Simulation summary

MgS [P63mc] was studied in r2SCAN+D4, where its electron effective mass equals 0.28 m_e.